Formula; Method; Result
silicon contacted by amorphous Ti0.50Si0.50 (sample 11) with B in place of Si at site 1 of plane 4 (4 neighboring Si atoms); PET-MAD (a learned potential, unrelaxed); segregation energy from the bulk -0.472 eV
a Σ5 twist (100) grain boundary in Cu with its roomy atom taken out; r2SCAN (on a learned potential's structure); specific resistance 0.1864 fΩ m²
As substituting for Ge in plane 5 (site 3, 3 Ge and 1 Si neighbors) at the a-Ti0.50(Si,Ge)0.50/Si0.5Ge0.5 interface, sample 9; PET-MAD (a learned potential, unrelaxed); segregation energy from the bulk 0.0589 eV
F diffusion step along the Si⁰–Si³⁺–O linkage for entry 22 (Si–Si = 2.42 Å, Si–O–Si = 142°) of thick Si(001)/SiO2 interface model H; PET-MAD (a learned potential); "energy change in the hop 0.482 eV; migration barrier 2.24 eV"